Calculated properties

formula  space group  functional  σ_abs/V for a small spherical nanoparticle in water at λ = 400–700 nm [μm²/μm³]  σ_abs/V for a small spherical nanoparticle in water at λ = 700–1350 nm [μm²/μm³]
RhScGe  P6̄2m, no. 189  DFT (r2SCAN)  14  5.5
MgVCoRu  F-43m  DFT (r2SCAN)  8.0  2.6
NiY₆S₅  C2/m, no. 12  DFT (r2SCAN)  28  9.0
CaAu6Al  P4/mmm  DFT (r2SCAN)  28  3.0
Ca4Mg3  P6/mmm  DFT (r2SCAN)  62  2.5
Al₃Ru₄B₂  P4/mmm, no. 123  DFT (r2SCAN)  11  5.3
Pd₂LaAs₂  P4/nmm, no. 129  DFT (r2SCAN)  18  8.3
Ag2AuAl  I4/mmm  DFT (r2SCAN)  17  2.4
MgZn2-type Tc₂Tb  -  DFT (r2SCAN)  11  3.1
Co₃Ta₂  Fdd2, no. 43  DFT (r2SCAN)  9.7  3.0
CdNd₂Ge₂  P4/mbm, no. 127  DFT (r2SCAN)  11  4.3
face-centered cubic praseodymium  -  DFT (r2SCAN)  17  3.7